First-principles data

orthorhombic CaHfO3 (#62) was studied in r2SCAN meta-GGA, where its calculated largest gap near EF equals 5.042 eV and its calculated gap between the highest occupied and lowest unoccupied levels equals 5.042 eV.